First-principles data

crystal  space group  theory  direction-averaged coefficient of linear thermal expansion (CLTE) at 300 K [×10⁻⁶ K⁻¹]  mean CLTE, 300 K to 1000 K [×10⁻⁶ K⁻¹]  coefficient of thermal expansion at 300 K in the full quasiharmonic approximation [×10⁻⁶ K⁻¹]  thermodynamic Gruneisen parameter (300 K)  isochoric temperature derivative of pressure at 300 K [MPa/K]  relative volume increase due to zero-point motion [% of volume]
BaFe2O4 (barium monoferrite)  Cmc21, no. 36  r2SCAN+U  9.4  10.5  9.8  0.94  2.0  0.61